Q: What does MACE-MPA-0 (machine-learned potential) give for Mg₂CaSb₂O₈ (space group No. 147)?
A: The frequency of the lowest Γ-point optical mode (negative values denote imaginary frequencies) is 51.13 cm^-1.

Task: estimate the LDA result for Ag₄MgCaSe₈ (space group No. 82) (remark: doubtful: the average over energy may be far from the value at the Fermi level itself, and can even change the other way).
Answer: mean density of states in a window of roughly ±0.4 eV centred on E_F 0.307 states/eV per atom

Q: What does PET-OMat-S (machine-learned potential) give for MoMgN₂ (space group No. 194) (biaxial ε_∥ = +0.8%, (112̄0) plane)?
A: The ΔE vs. the undeformed cell is 1.938 meV per atom and the avg. in-plane stress (+ = tension) is 3.914 GPa.

Task: estimate the r2SCAN result for Ca3Zn5S5Se3 (space group P3m1).
Answer: ρ 3.549 g/cm^3, average nearest-neighbor distance ⟨d_NN⟩ 2.461 Å, lattice parameter a 4.075 Å, unit-cell edge length c 27.48 Å and average distance from the Ca site to its 4 nearest neighbors 2.654 Å

Q: What does optB86b-vdW give for ordered GeS₀.₅SeTe₀.₅ (space group No. 156)?
A: The mean density of states in a window of roughly ±0.2 eV centred on E_F is 0.547 states/eV per atom.

Task: estimate the HSE06 result for Bi₃Al₃Cd₂ZnSe₃ (space group No. 8).
Answer: calculated minimum vertical band gap 0.312 eV

Q: What does PET-MAD-S 1.6 (machine-learned potential) give for Ga₃AlAs₃Bi (space group No. 160)?
A: The Voigt–Reuss–Hill shear modulus is 34.76 GPa, the Young's modulus (Voigt–Reuss–Hill average) is 86.84 GPa, the elastic modulus C11 is 107.6 GPa, the elastic modulus C12 is 35.04 GPa, the elastic modulus C13 is 28.56 GPa and the elastic modulus C33 is 119.9 GPa.

Q: What does LDA give for Rb₄H₄TeS₃ (space group No. 8)?
A: The conduction-band effective mass is 0.36 m_0.

Task: estimate the GAM result for YScV2O8 (space group I-4m2).
Answer: hole effective mass (harmonic mean over directions) 4.131 m_0 and mixing enthalpy with respect to I41/amd YVO₄ and I41/amd ScVO₄ 14.21 meV per atom

Q: What does LDA give for AlCuCoNb (space group No. 216) (remark: without LO-TO splitting)?
A: The ω_max(Γ) is 311 cm^-1.

Task: estimate the optB88-vdW result for HgSn4SeTe4 (space group I4mm).
Answer: cell volume per atom 32.9 Å³ per atom

Q: What does r2SCAN give for InTlNa₂F₆ (space group No. 146) ([0001], [112̄0] shear strain component = +3%) (remark: without LO-TO splitting)?
A: The ω_max(Γ) is 472 cm^-1.